First-principles data

Cd1 Cs1 F6 Y1 in #74
functional: r2SCAN meta-GGA
electron mass (along a): 0.56 m_e
electron mass (along c): 0.59 m_e
electron mass (along b): 0.65 m_e

Al1 Cr1 O6 W1 in #163
functional: r²SCAN+U
electron mass (in the ab plane): 2.4 m_e
electron mass (along c): 1.5 m_e

C10H11Cl2N3Pd in P-1
functional: r²SCAN+rVV10
electron mass (at 17° from [101]): 6.0 m_e
electron mass (at 9° from the normal to the ac plane): 19 m_e
electron mass (at 21° from a): 33 m_e

C4H5O4NS in #2
functional: r²SCAN+rVV10
electron mass (at 7° from the normal to the ac plane): 1.6 m_e
electron mass (at 11° from c): 5.8 m_e
electron mass (at 8° from a): 24 m_e

Ag1 Cd1 In1 S3 in #8
functional: r²SCAN+rVV10
electron mass (along b): 0.13 m_e
electron mass (at 30° from the normal to the bc plane): 0.15 m_e
electron mass (at 30° from c): 0.15 m_e

Li1 Se2 Tb1 in #166
functional: r2SCAN meta-GGA
electron mass (in the ab plane): 0.41 m_e
electron mass (along c): 0.53 m_e

CeIrH6 in R-3m
functional: r2SCAN meta-GGA
electron mass (in the ab plane): 18 m_e
electron mass (along c): 23 m_e

Cs3 Dy2 Se6 Tb1 in #12
functional: r²SCAN+rVV10
electron mass (along b): 0.42 m_e
electron mass (along a): 0.42 m_e
electron mass (normal to the ab plane): 0.56 m_e

Ce3 K3 Pa1 S8 in #166
functional: r²SCAN+rVV10
electron mass (in the ab plane): 14 m_e
electron mass (along c): 6.2 m_e

Cr1 Ir1 O6 Y1 in #163
functional: r²SCAN+U
electron mass (in the ab plane): 5.5 m_e

Rb3Mn2Br2Cl5 in I4/mmm
functional: r²SCAN+U+rVV10
electron mass (in the ab plane): 1.1 m_e
electron mass (along c): 25 m_e

O8 P2 Pu1 Ra1 in #15
functional: r2SCAN meta-GGA
electron mass (along c): 11 m_e

Hg3 I2 S2 in #74
functional: r²SCAN+rVV10
electron mass (along b): 0.24 m_e
electron mass (along a): 0.24 m_e
electron mass (along c): 0.27 m_e

Fe1 Ga2 S1 Se3 in #1
functional: r2SCAN meta-GGA
electron mass (at 18° from [10−1]): 1.4 m_e
electron mass (at 7° from a): 2.9 m_e
electron mass (at 3° from the normal to the ac plane): 18 m_e

SrFe2(PO4)2·2H2O in #12
functional: r²SCAN+U
electron mass (along b): 20 m_e
electron mass (along c): 38 m_e

Rb2TlPaTe4 in P2/m
functional: r²SCAN+rVV10
electron mass (along b): 3.4 m_e

C5H5AgN2O4 in #15
functional: r²SCAN+rVV10
electron mass (along b): 7.0 m_e
electron mass (at 9° from [10−1]): 10 m_e
electron mass (at 16° from [101]): 14 m_e

Cl12 Cs4 Sb1 Tl1 in #141
functional: r²SCAN+rVV10
electron mass (in the ab plane): 0.89 m_e
electron mass (along c): 0.81 m_e

C20H20N2O8 in #2
functional: r²SCAN+rVV10
electron mass (at 11° from [1−10]): 1.7 m_e
electron mass (at 14° from [11−1]): 5.3 m_e
electron mass (at 15° from [101]): 14 m_e

CsPr(SeO4)2 in P-3
functional: r2SCAN meta-GGA
electron mass (in the ab plane): 0.61 m_e
electron mass (along c): 0.68 m_e

Er1 Ho1 O2 Se1 in #11
functional: r2SCAN meta-GGA
electron mass (at 16° from c): 0.50 m_e
electron mass (along b): 0.96 m_e
electron mass (at 16° from the normal to the bc plane): 1.2 m_e

F6 K2 Os1 in #164
functional: r2SCAN meta-GGA
electron mass (in the ab plane): 21 m_e

Cs1 Mg4 Sb3 in #123
functional: r²SCAN+rVV10
electron mass (in the ab plane): 0.33 m_e
electron mass (along c): 0.47 m_e

La4 N2 Se3 in #62
functional: r²SCAN+rVV10
electron mass (along c): 1.0 m_e
electron mass (along a): 1.1 m_e
electron mass (along b): 1.1 m_e

Bi1 Cl8 Pb2 Rb1 in #10
functional: r²SCAN+rVV10
electron mass (along [101]): 0.25 m_e
electron mass (along b): 3.6 m_e
electron mass (along [10−1]): 6.2 m_e

Cd1 Cu2 S4 Si1 in #31
functional: r2SCAN meta-GGA
electron mass (along a): 0.21 m_e
electron mass (along c): 0.23 m_e
electron mass (along b): 0.31 m_e

Np1 Sb2 Se6 Tl3 in #12
functional: r²SCAN+rVV10
electron mass (at 7° from [10−1]): 0.14 m_e
electron mass (at 12° from [101]): 0.34 m_e
electron mass (along b): 0.35 m_e

ordered Ba0.5Ca0.5Ga2O4 in #162
functional: r2SCAN meta-GGA
electron mass (in the ab plane): 0.35 m_e
electron mass (along c): 0.40 m_e

O21 S6 Sb2 in #2
functional: r²SCAN+rVV10
electron mass (at 20° from a): 2.1 m_e
electron mass (at 9° from b): 4.2 m_e
electron mass (at 19° from the normal to the ab plane): 7.1 m_e

K3 Nb2 O8 Sm1 in #164
functional: r2SCAN meta-GGA
electron mass (in the ab plane): 0.92 m_e
electron mass (along c): 2.0 m_e

Br6 Cs1 Er1 Mn1 in #149
functional: r²SCAN+U+rVV10
electron mass (in the ab plane): 2.6 m_e
electron mass (along c): 9.3 m_e

Mn2 O24 P6 V3 W1 in #1
functional: r²SCAN+U
electron mass (at 7° from [10−1]): 38 m_e